At the rev-vdW-DF2 level, adsorbed CH3CH(CH3)CHC(CH3)CH3 on Ru(10-15) (remark: this method missed its lab check on binding energies) shows an adsorption free energy in the harmonic approximation at 200 °C and 10 Pa of -0.58 eV, an adsorption free energy in the harmonic approximation at 300 °C and 10 Pa of -0.27 eV and an adsorption free energy in the harmonic approximation at 400 °C and 10 Pa of 0.02 eV.

According to RPBE//rev-vdW-DF2, adsorbed HCOOH on Mo(321) (remark: the same calculation in rev-vdW-DF2 missed its lab check on binding energies) has an adsorption free energy in the harmonic approximation at 200 °C and 10 Pa of 0.21 eV, an adsorption free energy in the harmonic approximation at 300 °C and 10 Pa of 0.47 eV and an adsorption free energy in the harmonic approximation at 400 °C and 10 Pa of 0.73 eV.

According to r2SCAN+rVV10//rev-vdW-DF2, CH2CO adsorbed on Ir(111) (remark: the same calculation in rev-vdW-DF2 missed its lab check on binding energies) has an adsorption free energy in the harmonic approximation at 200 °C and 10 Pa of -0.78 eV, an adsorption free energy in the harmonic approximation at 300 °C and 10 Pa of -0.50 eV and an adsorption free energy in the harmonic approximation at 400 °C and 10 Pa of -0.22 eV.

According to r2SCAN+rVV10//rev-vdW-DF2, adsorbed CH3N(CH3)CH2C(CH3)O on Cu(111) (remark: the same calculation in rev-vdW-DF2 missed its lab check on binding energies) has an adsorption free energy in the harmonic approximation at 200 °C and 10 Pa of 0.19 eV, an adsorption free energy in the harmonic approximation at 300 °C and 10 Pa of 0.47 eV and an adsorption free energy in the harmonic approximation at 400 °C and 10 Pa of 0.74 eV.

According to r2SCAN+rVV10//rev-vdW-DF2, (110)-oriented NiAl with Al(CH3CH(CH2)CH3)2Cp adsorbed on its Al/Ni-terminated surface (remark: the same calculation in rev-vdW-DF2 missed its lab check on binding energies; some starts fell apart, so it may be short-lived) has an adsorption free energy in the harmonic approximation at 200 °C and 10 Pa of 0.15 eV, an adsorption free energy in the harmonic approximation at 300 °C and 10 Pa of 0.46 eV and an adsorption free energy in the harmonic approximation at 400 °C and 10 Pa of 0.76 eV.

At the RPBE//rev-vdW-DF2 level, CH3NCH2(ads) on NiSi(111) with Ni/Si termination (remark: the same calculation in rev-vdW-DF2 missed its lab check on binding energies) shows an adsorption free energy in the harmonic approximation at 200 °C and 10 Pa of -0.06 eV, an adsorption free energy in the harmonic approximation at 300 °C and 10 Pa of 0.22 eV and an adsorption free energy in the harmonic approximation at 400 °C and 10 Pa of 0.50 eV.

According to RPBE//rev-vdW-DF2, CH3C(CH2)NCCH2 on the Si-terminated (111) surface of CoSi2 (remark: the same calculation in rev-vdW-DF2 missed its lab check on binding energies) has an adsorption free energy in the harmonic approximation at 200 °C and 10 Pa of 0.32 eV, an adsorption free energy in the harmonic approximation at 300 °C and 10 Pa of 0.62 eV and an adsorption free energy in the harmonic approximation at 400 °C and 10 Pa of 0.93 eV.

At the rev-vdW-DF2 level, MoF3 on Si-terminated h-MoSi2(10-11) (remark: this method missed its lab check on binding energies; the surface itself rearranges; a bond is so stretched that an adsorbate may be little more than its pieces; some starts fell apart, so it may be short-lived) shows an adsorption free energy in the harmonic approximation at 200 °C and 10 Pa of -2.47 eV, an adsorption free energy in the harmonic approximation at 300 °C and 10 Pa of -2.19 eV and an adsorption free energy in the harmonic approximation at 400 °C and 10 Pa of -1.92 eV.

At the r2SCAN+rVV10//rev-vdW-DF2 level, Al(hfac)(CH3)2 adsorbed on Rh(211) (hfac: hexafluoroacetylacetonate) (remark: the same calculation in rev-vdW-DF2 missed its lab check on binding energies; some starts fell apart, so it may be short-lived; the slab's lower magnetic state isn't used) shows an adsorption free energy in the harmonic approximation at 200 °C and 10 Pa of -1.97 eV, an adsorption free energy in the harmonic approximation at 300 °C and 10 Pa of -1.65 eV and an adsorption free energy in the harmonic approximation at 400 °C and 10 Pa of -1.33 eV.

At the rev-vdW-DF2 level, adsorbed CHCCHCO on Co(0001) (remark: this method missed its lab check on binding energies) shows an adsorption free energy in the harmonic approximation at 200 °C and 10 Pa of -2.44 eV, an adsorption free energy in the harmonic approximation at 300 °C and 10 Pa of -2.12 eV and an adsorption free energy in the harmonic approximation at 400 °C and 10 Pa of -1.81 eV.

At the r2SCAN+rVV10//rev-vdW-DF2 level, Ti(CH3)2Cp2 adsorbed on Si-terminated C54-TiSi2(111) (remark: the same calculation in rev-vdW-DF2 missed its lab check on binding energies) shows an adsorption free energy in the harmonic approximation at 200 °C and 10 Pa of 0.63 eV, an adsorption free energy in the harmonic approximation at 300 °C and 10 Pa of 0.89 eV and an adsorption free energy in the harmonic approximation at 400 °C and 10 Pa of 1.16 eV.

At the optB88-vdW//rev-vdW-DF2 level, atomic I adsorbed on Al-terminated θ-CuAl2(001) (remark: the same calculation in rev-vdW-DF2 missed its lab check on binding energies) shows an adsorption free energy in the harmonic approximation at 200 °C and 10 Pa of -1.85 eV, an adsorption free energy in the harmonic approximation at 300 °C and 10 Pa of -1.65 eV and an adsorption free energy in the harmonic approximation at 400 °C and 10 Pa of -1.45 eV.

According to rev-vdW-DF2, adsorbed NHNH on W(110) (remark: this method missed its lab check on binding energies) has an adsorption free energy in the harmonic approximation at 200 °C and 10 Pa of -2.56 eV, an adsorption free energy in the harmonic approximation at 300 °C and 10 Pa of -2.29 eV and an adsorption free energy in the harmonic approximation at 400 °C and 10 Pa of -2.03 eV.

At the r2SCAN+rVV10//rev-vdW-DF2 level, CH3Cl on the Si-terminated (110) surface of Mo3Si (remark: the same calculation in rev-vdW-DF2 missed its lab check on binding energies) shows an adsorption free energy in the harmonic approximation at 200 °C and 10 Pa of 0.54 eV, an adsorption free energy in the harmonic approximation at 300 °C and 10 Pa of 0.76 eV and an adsorption free energy in the harmonic approximation at 400 °C and 10 Pa of 0.97 eV.

At the r2SCAN+rVV10//rev-vdW-DF2 level, CH2CHCHO adsorbed on Ni(111) (remark: the same calculation in rev-vdW-DF2 missed its lab check on binding energies) shows an adsorption free energy in the harmonic approximation at 200 °C and 10 Pa of -0.86 eV, an adsorption free energy in the harmonic approximation at 300 °C and 10 Pa of -0.58 eV and an adsorption free energy in the harmonic approximation at 400 °C and 10 Pa of -0.30 eV.